First-principles data

rhombohedral BiCs2I6In (space group R-3, rhombohedral), (10-10) slab, 5.1 Å film | PBEsol | conduction band minimum below the vacuum level 3.94 eV
cubic BaO6SnSrTi (space group F-43m, cubic) | WC | elastic Debye temperature θ_D 578.8 K
orthorhombic Ag2AsS4Tl (space group I222, orthorhombic) | LDA (remark: doubtful: the gap is so narrow that the bands may be crossed or inverted) | theoretical lowest direct band-gap energy E_dir 0.550 eV
orthorhombic B5Fe12Si (space group Immm, orthorhombic) | r2SCAN+rVV10 (remark: doubtful: the cell's symmetry or starting geometry may have kept it from a lower structure) | average DOS within approximately ±0.4 eV of the Fermi level 0.577 states/eV per atom | spin polarization around the Fermi energy -38.22 % | maximum local spin moment 2.687 μ_B
monoclinic Be2Te3Zn (space group Cc, monoclinic) | HSE06 | ΔE_f -0.53 eV per atom
CoPdNi5 (space group R3m), (11-20) surface, 6.3 Å film | r2SCAN | net spin moment 0.91 Bohr magnetons per atom
monoclinic Hf3VZn8 (space group Cm, monoclinic), Al incorporated on the Zn sublattice (site 2 of 4), 1 in 24 | BEEF-vdW | average DOS within approximately ±0.4 eV of the Fermi level 0.664 states/eV per atom | spin polarization around the Fermi energy -17.85 % | total spin magnetic moment of the cell 5.107 μ_B | maximum local spin moment 2.021 μ_B
Cu2In2Sb (space group C2/m) | LDA | average DOS within approximately ±0.2 eV of the Fermi level 0.347 states/eV per atom
D022 TaPd3 (space group I4/mmm), Ca substituting for Pd (site 2 of 2), 1 in 27 | HSE06 | average DOS within approximately ±0.4 eV of the Fermi level 0.324 states/eV per atom
MgAc2O4 (space group I4/mmm) | PBEsol | elastic Debye temperature θ_D 405.6 K
A15 IrNb3, Li incorporated on the Nb sublattice, 1 in 24 | r2SCAN+rVV10 (remark: doubtful) | energy of substitution 1.64 eV
orthorhombic GeS2 (space group Fdd2, orthorhombic), (100) slab, 11.9 Å film | WC (remark: doubtful: it includes the strain energy of another functional's geometry) | surface energy σ 0.37 J/m^2
tetragonal Ag2MgSe4Si (space group I-42m, tetragonal) | HSE06 | ΔE_f -0.63 eV per atom
orthorhombic Ir2Rh (space group Immm, orthorhombic), (001) slab, 4.0 Å film | r2SCAN+SOC | work function Φ 4.92 eV
monoclinic F8Lu2Sr (space group C2/m, monoclinic) | HSE06 | mass density 6.826 g cm⁻³ | average distance from each atom to its closest neighbor 2.262 Å | a-axis length 6.852 Å | unit-cell edge length b 10.18 Å | c-axis lattice parameter 4.189 Å | lattice parameter β (conventional cell) 101.1 deg
tetragonal AsFeNi5 (space group P4/mmm, tetragonal) | WC | average DOS within approximately ±0.4 eV of the Fermi level 0.652 states/eV per atom | spin polarization around the Fermi energy -34.85 % | maximum local spin moment 3.021 μ_B